B2 IrAl(110) surface, d<sub>slab</sub> = 4.2 Å
functional: DFT (PBE)
electronic DOS in a window of about ±0.2 eV centered on the Fermi energy: 0.730 states/eV per atom

TiMoN<sub>2</sub> (No. 164)
functional: vdW-DF-cx
remark: doubtful
electronic DOS in a window of about ±0.2 eV centered on the Fermi energy: 0.288 states/eV per atom

HfSiO(100) surface (No. 129), d<sub>slab</sub> = 8.2 Å
functional: DFT (PBE)
remark: doubtful
electronic DOS in a window of about ±0.2 eV centered on the Fermi energy: 0.328 states/eV per atom

CuAu-type NaBi(110) surface, d<sub>slab</sub> = 12.0 Å
functional: AM05
remark: doubtful
electronic DOS in a window of about ±0.2 eV centered on the Fermi energy: 0.575 states/eV per atom

WRuO4 (Cmmm)
functional: DFT (PBEsol)
electronic DOS in a window of about ±0.2 eV centered on the Fermi energy: 0.460 states/eV per atom
G<sub>H</sub>: 115.6 GPa
Young's modulus (Voigt–Reuss–Hill average): 304.9 GPa

MgCu3 (R-3m)
functional: revPBE
electronic DOS in a window of about ±0.2 eV centered on the Fermi energy: 0.286 states/eV per atom
average band velocity magnitude at E<sub>F</sub>: 10.29 10⁵ m/s

BeCo2Si (Fm-3m)
functional: DFT-LDA
electronic DOS in a window of about ±0.2 eV centered on the Fermi energy: 0.391 states/eV per atom
average band velocity magnitude at E<sub>F</sub>: 3.347 10⁵ m/s

B2 ScAg(110) surface, d<sub>slab</sub> = 9.7 Å
functional: DFT (PBE)
electronic DOS in a window of about ±0.2 eV centered on the Fermi energy: 1.115 states/eV per atom

L12 TiPt<sub>3</sub>(111) surface, d<sub>slab</sub> = 13.5 Å
functional: r2SCAN+SOC
electronic DOS in a window of about ±0.2 eV centered on the Fermi energy: 0.402 states/eV per atom

InScNBi (P3m1), (11-20) surface, 3.6 Å film
functional: DFT (PBE)
remark: doubtful: the cells may differ in a second way, such as a distortion that only some of them made, so their differences needn't come from the stated change
electronic DOS in a window of about ±0.2 eV centered on the Fermi energy: 0.546 states/eV per atom

PdCoO<sub>2</sub> delafossite(11-20) surface, d<sub>slab</sub> = 5.7 Å
functional: DFT (PBE)
electronic DOS in a window of about ±0.2 eV centered on the Fermi energy: 0.693 states/eV per atom

Ta2BP (R-3m)
functional: DFT (PBEsol)
electronic DOS in a window of about ±0.2 eV centered on the Fermi energy: 0.372 states/eV per atom
average band velocity magnitude at E<sub>F</sub>: 4.523 10⁵ m/s

orthorhombic platinum silicide(100) surface, d<sub>slab</sub> = 11.2 Å
functional: DFT (PBE)
electronic DOS in a window of about ±0.2 eV centered on the Fermi energy: 0.284 states/eV per atom

Pt2Bi3Sb (R-3), (0001) surface, 7.9 Å film
functional: DFT-LDA
electronic DOS in a window of about ±0.2 eV centered on the Fermi energy: 0.500 states/eV per atom

TaW(100) surface (No. 65), d<sub>slab</sub> = 6.4 Å
functional: PW91
electronic DOS in a window of about ±0.2 eV centered on the Fermi energy: 1.559 states/eV per atom

RhCo (P-6m2)
functional: DFT (PBEsol)
remark: doubtful
electronic DOS in a window of about ±0.2 eV centered on the Fermi energy: 1.280 states/eV per atom
spin polarization near the Fermi level: -0.12 %